PBEsol+SOC gives Cd1 Mn1 Zr2 (space group P4/mmm, #123) (external pressure of 7.5 GPa) an average DOS within approximately ±0.2 eV of the Fermi level of 0.831 states/eV per atom. r²SCAN predicts that Ba2ZnHgO4 (space group P2/m) (remark: doubtful) has a directional harmonic mean hole mass ⟨1/m_h*⟩⁻¹ of 1.325 m_0. MACE-MPA-0 (machine-learned potential) gives As2 Ga7 P2 Sb3 (space group R3m, #160) a formation energy from the elements of -0.2 eV atom⁻¹. GGA-PBEsol predicts that Co1 Pd5 (space group Cmmm, #65) has a volume of 14 A^3/atom. r2SCAN+rVV10 predicts that Mn3Ga2Si (space group Cmmm) (on the lattice of Mn3Al2Si) has an average DOS within approximately ±0.2 eV of the Fermi level of 0.415 states/eV per atom, a spin polarisation in the vicinity of the Fermi level of -22.37 % and a maximum atom-resolved spin moment of 2.729 μ_B. AM05 gives Ag4 Bi1 Sb1 Sn2 (space group F222, #22) (remark: doubtful: it includes the strain energy of another functional's geometry) a formation energy from the elements of 0.2 eV atom⁻¹. GGA-PBEsol gives ordered CdSe0.2Te0.8 (space group I-4, #82) a volume of 33 A^3/atom. PBEsol+U+SOC gives Er1 Ni1 Sb1 (space group F-43m, #216) (in the ErNiBi lattice) a net magnetization of 1.0 μB/atom. HSE predicts that AgHgF3 (space group Pm-3m) (remark: doubtful: it includes the strain energy of another functional's geometry) has a formation energy from the elements of -1.2 eV atom⁻¹. GGA-PBEsol predicts that Nb1 Sn2 (space group Fddd, #70) has a Debye temperature Θ_D from the average sound velocity of 300.3 K. HSE06+D3 predicts that Al1 In1 S2 Se1 (space group Cmc2_1, #36) (under biaxial strain of +3% in the (010) plane, other dimensions fixed) has a calculated band gap E_g of 2.3 eV. MACE-MPA-0 (machine-learned potential) gives C5 Si5 Sn6 (space group P3m1, #156) a K_0 of 95 GPa. GGA-PBEsol gives Li3 N1 (space group Pm-3m, #221) a strong-absorption onset (α = 10 μm⁻¹) of 2.367 eV, a R(589 nm) of 24.53 %, a real refractive index (589 nm) of 2.920, an Im(ñ) at 589 nm of 0.330, a real refractive index (193 nm) of 0.651 and an Im(ñ) at 193 nm of 1.015. As measured, Li3 N1 (P6/mmm) has a refractive index of 2.12 (at 589 nm). r²SCAN gives Ir1 Mo4 Ti5 (space group P4/mmm, #123) a volume of 15 A^3/atom. HSE gives Ga2Te3 (space group I41md) (remark: doubtful: it includes the strain energy of another functional's geometry) a formation energy from the elements of -0.4 eV atom⁻¹. When Ga2Te3 (F-43m) is measured, the formation enthalpy is -199 kJ/mol (298 K, calorimetry). GGA-PBEsol predicts that SrCuMnGe2 (space group I-4m2) (+3% uniaxial strain along [001], other dimensions held) has an average distance from each atom to its closest neighbor of 2.637 Å, a smallest first-neighbour distance of manganese of 2.476 Å and a longest Mn bond length in the first coordination shell of 2.476 Å.